Simulation summary

Calculations on a pair of neutral Lu and Pb atoms in vacuum (lowest-energy electronic solution found, classical scattering integral over the repulsive part of the pair potential, energy as E_CM) with scalar-relativistic ωB97M-V (remark: not checked against measurements) yield a momentum-transfer cross section (at 100 eV) of 5.92 Å², a momentum-transfer cross section (at 300 eV) of 3.83 Å², a momentum-transfer cross section (at 1000 eV) of 2.24 Å² and a momentum-transfer cross section (at 3000 eV) of 1.31 Å².
With r²SCAN, we obtain for an In atom (neighbours O at 2.09, 2.14, 2.15, 2.19, 2.25 and 2.36 Å; nearest metal Ga at 2.97 Å; 5.24 Å from the defect) at an O vacancy holding one H (charge 0; as H on metal; the missing O was bonded to 1 In and 2 Zn; nearest metals Zn at 1.6 Å, Zn at 2.0 Å, In at 2.1 Å, Zn at 3.8 Å and In at 4.0 Å) in amorphous InGaZnO4 of low density (5.24 g/cm³) (remark: a learned potential made the glass; it may ionize in a larger cell; this form is never the stable one in HSE06) a net s spin on the atom (in its PAW sphere) of 0.009 electrons, a net p spin on the atom (in its PAW sphere) of 0.002 electrons and a net d spin on the atom (in its PAW sphere) of 0.001 electrons.
Calculations on a Sb atom (in C4H12N2Sb; bonded to 2 N, and to Si of the surface) of the adsorbed product of the step Si-H* + Sb(NMe2)3 → Si-Sb(NMe2)2* + HNMe2 on hydrogen-passivated Si(100)-2×1 surface with a single H on every dimer atom (areal coverage of 0.85 per square nanometer) with r2SCAN ΔSCF on r2SCAN+rVV10 geometries (remark: not checked against measurements; the product may have lower forms) yield an initial-state part of the Sb 3d5/2 shift (relative to Sb bonded to 3 N in gaseous Sb(NMe2)3) of 0.38 eV.
Calculations on the reaction Al(CH3)2ClF* + ZrF3* → Zr(CH3)F3* + Al(CH3)ClF* on Al-terminated D023-ZrAl3(110) with RPBE//rev-vdW-DF2 (remark: this method puts whole depositions too far uphill) yield a reaction energy (each species adsorbed separately) of -0.36 eV.
With transition-state theory on RPBE with r2SCAN+rVV10's prefactor, we obtain for a single Bi adatom on uncoated NiAl(110) (remark: the same calculation in r2SCAN+rVV10 missed its lab check on barriers) a rate per path of hopping in the easiest direction (25 °C) of 270000 s⁻¹, a rate per path of hopping in the easiest direction (100 °C) of 6.4e+06 s⁻¹, a rate per path of hopping in the easiest direction (250 °C) of 2.3e+08 s⁻¹ and a rate per path of hopping in the easiest direction (400 °C) of 1.7e+09 s⁻¹.
With LAK on r2SCAN geometries, we obtain for a Zn atom (bonded to 4 O; 2.54 Å from the defect) at interstitial H (charge +1; as a hydroxyl; nearest metals Ga at 2.5 Å, Zn at 2.5 Å, Zn at 2.8 Å, Ga at 3.0 Å and Zn at 3.3 Å) in amorphous GaZnO_x (Ga/Zn = 1/2) (remark: such values missed their lab check; a learned potential made the glass; includes a lasting rearrangement of the glass) a quadrupole coupling C_Q of ⁶⁷Zn of -16.6 MHz.
Calculations on a near-interface H_i at the InP(001)/pseudomorphic In0.5Ga0.5As interface (8.9 Å deep on the In0.5Ga0.5As side of interface 1, q = +1 bonds to 1 As, q = -1 bonds to 1 Ga) with HISS (remark: one site in one model; the same calculation in HSE06 missed its lab check) yield an effective correlation energy U (charge 0) of -0.63 eV.
With r2SCAN ΔSCF on r2SCAN+rVV10 geometries, we obtain for a C atom (in C3H8AlO2; bonded to 3 H and C; one of 2 alike) of the adsorbed product of the step O-AlMe(OiPr)* + H2O → O-Al(OH)(OiPr)* + CH4 (earlier: AlMe2(OiPr) monomer binds at O-H and loses Me as CH4) on amorphous Ta2O5 with 4.7 OH per nm² (coverage 0.79 per nm²) (remark: its lab check passed, but had no case like this; one small patch, and a learned potential made the glass; the surface is metastable, as it has a lower form; the product may have lower forms) a core-level C 1s binding energy (from the vacuum level of the adsorbate-free surface, calibrated to one measured line) of 289.18 eV.